Crystal; Space group; Functional; Result
hafnium oxide Hf2O; Pnnm; the bands' velocities (r2SCAN, with PBEsol's spin-orbit correction); Drude plasma frequency calculated with r2SCAN 2.97 eV
IrAuIn4; P4/mmm; the bands' velocities (r2SCAN, with PBEsol's spin-orbit correction); Drude plasma frequency calculated with r2SCAN 6.23 eV
YScNi; P21/m; r2SCAN meta-GGA; "Drude plasma frequency calculated with r2SCAN 2.21 eV; line resistivity at 8 nm linewidth and 300 K (square cross-section, r2SCAN) 87.5 uOhm cm; phonon contribution to the electrical resistivity at 77 K (Ziman formula) 26.60 uOhm cm; Drude relaxation time at room temperature (r2SCAN) 7.1 fs; temperature coefficient of the phonon-limited resistivity at room temperature in r2SCAN 0.351 % per K; resistivity anisotropy ρ_max/ρ_min (r2SCAN) 3.29"
intermetallic NdMg; Pm-3m; r2SCAN meta-GGA; "Drude plasma frequency calculated with r2SCAN 3.44 eV; line resistivity at 8 nm linewidth and 300 K (square cross-section, r2SCAN) 70.5 uOhm cm; phonon-limited resistivity at 77 K from the Ziman formula (r2SCAN) 12.13 uOhm cm; Drude relaxation time at room temperature (r2SCAN) 6.8 fs; temperature coefficient of the phonon-limited resistivity at room temperature in r2SCAN 0.348 % per K; resistivity anisotropy ρ_max/ρ_min (r2SCAN) 1.00"
Nb7B4C4; Immm; r2SCAN meta-GGA; "Drude plasma frequency calculated with r2SCAN 3.83 eV; line resistivity at 8 nm linewidth and 300 K (square cross-section, r2SCAN) 37.4 uOhm cm; phonon-limited resistivity at 77 K from the Ziman formula (r2SCAN) 2.92 uOhm cm; Drude relaxation time at room temperature (r2SCAN) 12.0 fs; temperature coefficient of the phonon-limited resistivity at room temperature in r2SCAN 0.421 % per K; resistivity anisotropy ρ_max/ρ_min (r2SCAN) 3.24"
SrPd2Au4; I4/mmm; the bands' velocities (r2SCAN, with PBEsol's spin-orbit correction); Drude plasma frequency calculated with r2SCAN 3.69 eV
actinium platinum germanide AcPtGe3; I4mm; the bands' velocities (r2SCAN, with PBEsol's spin-orbit correction); Drude plasma frequency calculated with r2SCAN 4.73 eV
intermetallic Sc12Ni5Al; Immm; r2SCAN meta-GGA; "Drude plasma frequency calculated with r2SCAN 1.90 eV; line resistivity at 8 nm linewidth and 300 K (square cross-section, r2SCAN) 143.3 uOhm cm; phonon contribution to the electrical resistivity at 77 K (Ziman formula) 33.87 uOhm cm; Drude relaxation time at room temperature (r2SCAN) 7.0 fs; temperature coefficient of the phonon-limited resistivity at room temperature in r2SCAN 0.356 % per K; resistivity anisotropy ρ_max/ρ_min (r2SCAN) 2.46"
Zr2AlSi; Amm2; r2SCAN meta-GGA; "Drude plasma frequency calculated with r2SCAN 3.79 eV; line resistivity at 8 nm linewidth and 300 K (square cross-section, r2SCAN) 25.2 uOhm cm; phonon-limited resistivity at 77 K from the Ziman formula (r2SCAN) 2.64 uOhm cm; Drude relaxation time at room temperature (r2SCAN) 16.0 fs; temperature coefficient of the phonon-limited resistivity at room temperature 0.384 % per K; resistivity anisotropy ρ_max/ρ_min (r2SCAN) 2.25"
tantalum aluminum carbide Ta3Al2C; P4_132; the bands' velocities (r2SCAN, with PBEsol's spin-orbit correction); Drude plasma frequency calculated with r2SCAN 1.94 eV
ErZn2; Imma; r2SCAN meta-GGA; "Drude plasma frequency calculated with r2SCAN 4.39 eV; line resistivity at 8 nm linewidth and 300 K (square cross-section, r2SCAN) 32.5 uOhm cm; phonon-limited resistivity at 77 K from the Ziman formula (r2SCAN) 5.53 uOhm cm; Drude relaxation time at room temperature (r2SCAN) 9.0 fs; temperature coefficient of the phonon-limited resistivity at room temperature in r2SCAN 0.348 % per K; resistivity anisotropy ρ_max/ρ_min (r2SCAN) 1.67"
Hf3InC2; P63/mmc; the bands' velocities (r2SCAN, with PBEsol's spin-orbit correction); Drude plasma frequency calculated with r2SCAN 3.58 eV
zirconium tantalum carbide ZrTa2C3; Immm; r2SCAN meta-GGA; "Drude plasma frequency calculated with r2SCAN 6.79 eV; line resistivity at 8 nm linewidth and 300 K (square cross-section, r2SCAN) 26.6 uOhm cm; phonon-limited resistivity at 77 K from the Ziman formula (r2SCAN) 2.69 uOhm cm; Drude relaxation time at room temperature (r2SCAN) 5.4 fs; temperature coefficient of the phonon-limited resistivity at room temperature in r2SCAN 0.418 % per K; resistivity anisotropy ρ_max/ρ_min (r2SCAN) 1.13"
zirconium tin telluride ZrSnTe; P4/nmm; the bands' velocities (r2SCAN, with PBEsol's spin-orbit correction); Drude plasma frequency calculated with r2SCAN 1.91 eV
CrSi2-type TaGe2; -; the bands' velocities (r2SCAN, with PBEsol's spin-orbit correction); Drude plasma frequency calculated with r2SCAN 3.80 eV
Sc4Se3S; Cmmm; r2SCAN meta-GGA; "Drude plasma frequency calculated with r2SCAN 3.58 eV; line resistivity at 8 nm linewidth and 300 K (square cross-section, r2SCAN) 57.1 uOhm cm; phonon-limited resistivity at 77 K from the Ziman formula (r2SCAN) 9.58 uOhm cm; Drude scattering time τ at room temperature 6.58 fs; temperature coefficient of the phonon-limited resistivity at room temperature in r2SCAN 0.359 % per K; resistivity anisotropy ρ_max/ρ_min (r2SCAN) 1.84"